Computed values

DFT (PBE) gives the (100) surface of TiRuO4 [P-421m] (7.0 Å film) an average nearest-neighbor distance of 1.874 Å, a z_max − z_min of the slab's atomic positions of 6.789 Å and a min. internuclear distance of 1.805 Å.

DFT (PBE) gives the (110) tetragonal RuAl2 surface [I4/mmm] (8.9 Å thick layer) an average nearest-neighbor distance of 2.571 Å, a z_max − z_min of the slab's atomic positions of 6.766 Å and a min. internuclear distance of 2.532 Å.

DFT (PBEsol) gives the (111) cubic Mg3Cd surface [Pm-3m] (10.2 Å thick layer) an average nearest-neighbor distance of 3.106 Å, a z_max − z_min of the slab's atomic positions of 7.873 Å and a min. internuclear distance of 3.100 Å.

DFT (r2SCAN) predicts that the (110) cubic Li2AuGa surface [F-43m] (8.7 Å thick layer) has an average nearest-neighbor distance of 2.596 Å, a z_max − z_min of the slab's atomic positions of 6.773 Å and a min. internuclear distance of 2.550 Å.

DFT (PBE) predicts that the (110) monoclinic NbW6 surface [C2/m] (4.4 Å thick layer) has an average nearest-neighbor distance of 2.531 Å, a z_max − z_min of the slab's atomic positions of 3.255 Å and a min. internuclear distance of 2.481 Å.

DFT (PBEsol) gives the (111) surface of L12 PdAu3 [Pm-3m] (4.7 Å film) an average nearest-neighbor distance of 2.800 Å, a z_max − z_min of the slab's atomic positions of 2.428 Å and a min. internuclear distance of 2.800 Å.

DFT (PBEsol) predicts that the (11-20) surface of In2Al3Sb5 [R3m] (6.7 Å film) has an average nearest-neighbor distance of 2.692 Å, a z_max − z_min of the slab's atomic positions of 5.201 Å and a min. internuclear distance of 2.645 Å.

DFT (PBE) gives the (100) monoclinic ScBN2 surface [C2/m] (10.1 Å thick layer) an average nearest-neighbor distance of 1.647 Å, a z_max − z_min of the slab's atomic positions of 8.796 Å and a min. internuclear distance of 1.416 Å.